With r²SCAN+U, we obtain for monoclinic CuInVO5 [#14] a mean free path at which the normalized cumulative κph reaches 0.5 at 300 K in r²SCAN+U BTE calculations of 50.0 nm and a Γ_4ph/Γ_total of heat-carrying phonons at 300 K (r2SCAN+U, BTE) of 7.5 %.